Calculated properties

Crystal & Symmetry & experiment & Functional & Theoretical E_g^dir [eV] \\
\hline
zincblende SrO & F4̄3m & SrO (NaCl type, Fm-3m): smallest direct gap = 5.79 eV (single crystal, 2 K, direct gap at X point) & LDA & 3.429 \\